Formula & Space group & System & Functional & Remark & Result & experimental value \\
\hline
epsilon-Ti2N & - & (001)-oriented surface, film 6.0 angstroms in thickness & MACE-MPA-0 (machine-learned potential) & - & surface energy γ 2.55 J/m² & - \\
triclinic GaBAl6P8 & No. 1 & - & r2SCAN+D3(BJ) & doubtful: it includes the strain energy of another functional's geometry & GaAl3P4–BAl3P4 mixing energy (Cc endmembers as reference) 5.427 meV/atom & - \\
trigonal ordered In0.5Ga0.5S0.25Te0.75 & No. 156 & - & r2SCAN+D3(BJ) & - & a-axis length 4.084 Å; lattice constant c 17.00 Å & - \\
MnP-type PtGe & Pnma & (001) surface, 12.2 Å film & DFT (LDA) & doubtful: it includes the strain energy of another functional's geometry & surface energy γ 1.49 J/m² & - \\
hcp Tc & P63/mmc & (10-10) surface, 9.4 Å film & DFT-PBEsol & - & surface energy γ 2.92 J/m² & - \\
orthorhombic ZrTi2O & No. 65 & point defect V_Ti^{0}, 32-atom supercell, referenced to the pure elements & DFT-PBE & - & formation energy E_f 1.84 eV & - \\
HfWO4 & Pmn21 & (100) surface, 9.1 Å film & DFT-PBE & doubtful: the cells may differ in a second way, such as a distortion that only some of them made, so their differences needn't come from the stated change & surface energy γ 0.94 J/m² & - \\
gupeiite (Fe3Si) & - & (110)-oriented surface, film 5.9 angstroms in thickness & DFT-PBE & doubtful & mean density of states in a window of roughly ±0.2 eV centred on E_F 0.965 states/eV per atom; electron spin polarization in an energy window around E_F -40.66 % & - \\
rhombohedral MoAl5 & No. 167 & point defect Cr_Mo, 1/8 substitution & MACE-MPA-0 (machine-learned potential) & - & energy of substitution 1.41 eV & - \\
α′-CoFe & - & (110)-oriented surface, film 11.9 angstroms in thickness & DFT-PBEsol & - & surface energy γ 2.66 J/m² & - \\
hexagonal BaSi2 & No. 191 & (11-20)-oriented surface, film 8.2 angstroms in thickness & DFT-PBEsol & - & mean nearest-neighbour distance 2.725 Å; distance between the top and bottom atomic planes of the slab 6.711 Å; minimum distance between any two atoms 2.367 Å & - \\
CsZr2As2 & I4/mmm & (100) surface, 9.1 Å film & DFT-PBEsol & - & workfunction 3.45 eV & - \\
InSc3O6 & R3 & - & DFT (LDA) & - & electron effective mass 0.60 m0 & - \\
rhombohedral ordered Cd0.4Zn0.6S0.6Te0.4 & No. 160 & (11-20)-oriented surface, film 4.1 angstroms in thickness & PBE+D3 & - & IP 5.76 eV & - \\
tetragonal Ta3Hf2C5 & No. 139 & point defect O_C (next to 6 Ta), dopant: O, 20% & DFT-PBEsol & - & mean density of states in a window of roughly ±0.4 eV centred on E_F 0.400 states/eV per atom & - \\
Ni & - & (111)-oriented surface, film 4.0 angstroms in thickness & DFT-PBEsol & - & net magnetization 0.70 μB/atom & - \\
tetragonal AuTlSe2 & No. 119 & (100)-oriented surface, film 3.7 angstroms in thickness & DFT (LDA) & doubtful: it includes the strain energy of another functional's geometry & surface energy γ 0.35 J/m² & - \\
monoclinic ordered In0.5GaAl0.5O3 & No. 8 & - & DFT-PBE & - & electron effective mass 0.25 m0 & - \\
monoclinic GeSi2N4 & No. 11 & point defect V_Si^{0} (site 2 of 2), 28-atom supercell, referenced to the pure elements & SevenNet-0 (machine-learned potential) & - & formation energy E_f 11.02 eV & - \\
4H-Ag & P63/mmc & (0001) surface, 16.3 Å film & SCC-DFTB (tight binding) & - & surface energy γ 1.06 J/m² & Ag (Fm-3m): mean surface energy 1.14 J/m² \\
WMoO6 & Pm & sheet, 2 layers & PBE0@PBE & doubtful & EA 6.24 eV & - \\
orthorhombic TiPtSi2 & No. 31 & (100)-oriented surface, film 4.0 angstroms in thickness & DFT (LDA) & doubtful: it includes the strain energy of another functional's geometry & surface energy γ 1.53 J/m² & - \\
hexagonal CoPd & No. 187 & (11-20)-oriented surface, film 5.3 angstroms in thickness & DFT-PBEsol & - & workfunction 4.65 eV & - \\
trigonal ordered Ga0.625Al0.375Se & No. 156 & point defect Sn_Al (site 3 of 3), 1/9 substitution & DFT (LDA) & doubtful: it includes the strain energy of another functional's geometry & energy of substitution 1.96 eV & - \\
cubic PtBi2 & - & - & PET-OMat-S (machine-learned potential) & - & enthalpy of formation -0.20 eV atom⁻¹ & - \\
rhombohedral ZrNbBSi & No. 160 & (11-20)-oriented surface, film 6.8 angstroms in thickness & DFT-PBE & - & surface energy γ 2.33 J/m² & - \\
hexagonal Mo3SnS8 & No. 187 & point defect V_S^{0} (site 1 of 4), 36-atom supercell & rev-vdW-DF2 & - & mean density of states in a window of roughly ±0.4 eV centred on E_F 0.181 states/eV per atom & - \\
rhombohedral In2CTe & No. 160 & - & PET-OMat-S (machine-learned potential) & - & compression modulus 44 GPa & - \\
HfWC2 & P-6m2 & - & DFT (LDA) & - & a-axis length 3.002 Å; lattice constant c 5.709 Å; D_calc 14.40 g/cm3; mean nearest-neighbour distance 2.213 Å; mean nearest-neighbour (NN) distance of carbon for a coordination number of 6 2.247 Å & - \\
rhombohedral ordered Sc0.5In0.5N & No. 166 & (10-10)-oriented surface, film 5.6 angstroms in thickness & DFT-PBE & - & workfunction 4.59 eV & - \\
rhombohedral ordered Ga0.5Al0.5P0.5Sb0.5 & No. 160 & - & DFT-PBE & - & mean density of states in a window of roughly ±0.4 eV centred on E_F 0.053 states/eV per atom & - \\
SnSiC2 & P3m1 & neutral C vacancy (site 5 of 6), 36-atom cell, from the pure elements & DFT-PBEsol & - & formation energy E_f 2.57 eV & - \\